COOH adsorbed on Ru(10-15) precovered with 2.4 Me-amd per nm², 1.69 nm² cell, Me-amd: N,N'-dimethylacetamidinate
functional: optB88-vdW//rev-vdW-DF2
remark: the same calculation in rev-vdW-DF2 missed its lab check on clean surfaces; the clean surface's cell may differ in width
shift in adsorption energy vs. the clean surface (positive if weaker): -0.06 eV

H2 adsorbed on Mo(110) already carrying 6.2 I adatoms per square nanometre, lateral cell area: 1.12 nm²
functional: r2SCAN+rVV10//rev-vdW-DF2
remark: the same calculation in rev-vdW-DF2 missed its lab check on clean surfaces; it may split as it lands
shift in adsorption energy vs. the clean surface (positive if weaker): 0.25 eV

SiH3SiHSiH3 adsorbed on Si-terminated tetragonal MoSi2(112) precovered with 3.6 (Cp) per nm², lateral cell area: 1.65 nm²
functional: r2SCAN+rVV10//rev-vdW-DF2
remark: the same calculation in rev-vdW-DF2 missed its lab check on clean surfaces; the layer rearranges into a higher form than its reference, and a lower one may exist; the search may have missed a lower arrangement of the layer; the clean surface's cell may differ in width
shift in adsorption energy vs. the clean surface (positive if weaker): 1.39 eV

SiH3SiH2/iPr-dad-covered CoSi2(111) (Si-terminated, 0.7 iPr-dad/nm²), 1.49 nm² cell, iPr-dad: 1,4-diisopropyl-1,4-diazabutadiene
functional: optB88-vdW//rev-vdW-DF2
remark: the same calculation in rev-vdW-DF2 missed its lab check on clean surfaces; a bond is so stretched that an adsorbate may be little more than its pieces; the clean surface was searched harder than the layer; the clean surface's cell may differ in width
shift in adsorption energy vs. the clean surface (positive if weaker): 0.02 eV

Ir(MeCp)(chd) adsorbed on Ir(211) precovered with 5.5 H per nm², 1.82 nm² cell, chd: 1,3-cyclohexadiene
functional: RPBE//rev-vdW-DF2
remark: the same calculation in rev-vdW-DF2 missed its lab check on clean surfaces; an adsorbate's ring lies on the surface, and has nearly left its metal; an adsorbed state may be short-lived
shift in adsorption energy vs. the clean surface (positive if weaker): 1.55 eV

SiHCl3/CO-covered δ-Ni2Si(100) (b < a < c, Ni-terminated, 5.7 CO/nm²), lateral cell area: 1.05 nm²
functional: RPBE//rev-vdW-DF2
remark: the same calculation in rev-vdW-DF2 missed its lab check on clean surfaces; the layer rearranges into a higher form than its reference, and a lower one may exist; it may split as it lands; an adsorbed state may be short-lived
shift in adsorption energy vs. the clean surface (positive if weaker): 1.44 eV

Si3H8 adsorbed on Si-terminated Mo3Si(110) precovered with 8.9 Cl per nm², lateral cell area: 1.35 nm²
functional: rev-vdW-DF2
remark: this method missed its lab check on clean surfaces; it may split as it lands; it binds differently on the clean surface
shift in adsorption energy vs. the clean surface (positive if weaker): 1.78 eV

H2 adsorbed on Rh(111) precovered with 1.9 hfac per nm², 1.57 nm² cell, hfac: hexafluoroacetylacetonate
functional: optB88-vdW//rev-vdW-DF2
remark: the same calculation in rev-vdW-DF2 missed its lab check on clean surfaces; it may split as it lands; the clean surface's cell may differ in width
shift in adsorption energy vs. the clean surface (positive if weaker): 0.02 eV

Co(PF3)4 on Co/Si-terminated CoSi(100) in the presence of preadsorbed phosphorus (5.1 × 10¹⁴ atoms/cm²), lateral cell area: 1.56 nm²
functional: optB88-vdW//rev-vdW-DF2
remark: the same calculation in rev-vdW-DF2 missed its lab check on clean surfaces; the surface itself rearranges; an adsorbed state may be short-lived; it binds differently on the clean surface
shift in adsorption energy vs. the clean surface (positive if weaker): 0.67 eV